First-principles data

Mo6PtAg (Pm-3), neutral Pt vacancy, 32-atom cell, from the pure elements / WC (remark: doubtful: it includes the strain energy of another functional's geometry) / defect formation energy 4.04 eV
BiPtS (P2_13, No. 198) / PET-MAD-S 1.6 (machine-learned potential) / lowest optical phonon at the zone centre (negative if imaginary) 51.99 cm⁻¹
Sn2Ga3AgCa3(10-10) (P-62m, No. 189), 12.5 Å thick film / PBEsol (remark: doubtful) / density of states within about 0.2 eV of the Fermi level 0.397 states/eV per atom
RhNiTa (C2, No. 5) / MACE-MPA-0 (machine-learned potential) (remark: doubtful: the cell and its end members may not have kept one structure) / energy of mixing from TaRh2 and TaNi2 in the Immm structure -25.20 meV/atom
α-Sn (Fd-3m, No. 227), substitutional Cu dopant (CuSn), 1-in-32 replacement / r²SCAN (remark: doubtful) / substitution energy 1.48 eV
Co8V (I4/mmm, No. 139) / MACE-MPA-0 (machine-learned potential) / energy of formation -0.02 eV per atom
A15 AuV3 (Pm-3n, No. 223), Mo atom occupying an Au lattice site (Mo_Au), 1-in-8 replacement / r²SCAN / substitution energy -0.29 eV
Cu2MgGeTe4 (I-42m, No. 121), Hg atom occupying a Cu lattice site (HgCu), 1-in-10 replacement / AM05 / calculated gap between filled and empty levels 0.000 eV
NiBF5 (C2/c, No. 15), S atom occupying a F lattice site (SF) (site 1 of 3), 1-in-20 replacement / RS-DDH (remark: not the ground state) / calculated widest gap near the Fermi level 4.776 eV / calculated gap between filled and empty levels 4.776 eV / net spin moment of the cell 9 μB / largest spin moment on one atom 1.817 μB
Mo2WSe4Te2 (Cm, No. 8), free-standing 2D crystal, 1-layer-thick film / rev-vdW-DF2 / hole mass (harmonic mean over directions) 0.660 m_e
Ga8P5Sb3 (R3, No. 146), neutral P on the Sb site (PSb), cell size N_atoms = 32 / r²SCAN / mean outward shift of the defect site's first shell of neighbours -0.200 Å / largest shift of a host atom 0.228 Å
Ni4CoFe5(110) (P4/mmm, No. 123), 5.2 Å thick film / HSE12s / net moment 2.18 μB per atom
langasite-type Ba3Fe3Si2TaO14, neutral Si interstitial (Si_i), cell size N_atoms = 46 / r2SCAN+rVV10 (remark: not the ground state) / net spin moment of the cell 26 μB / largest spin moment on one atom 3.642 μB
SnHg2GeAs4 (I-4, No. 82) / MACE-MPA-0+D3(BJ) (machine-learned potential) / volume 27.0 Å³ per atom
FeCoScGe2(100) (I-4m2, No. 119), 3.9 Å thick film / HSE06 (remark: doubtful) / work function 4.28 eV
CrLiCs2Br6(11-20) (P-3m1, No. 164), 11.2 Å thick film / HSE12s / electron affinity 4.25 eV